{"formula": "V2MoO8", "sg": "Cmm2", "xc": "DD-r2SCANH with spin-orbit coupling", "calculated electronic band gap [eV]": 2.47}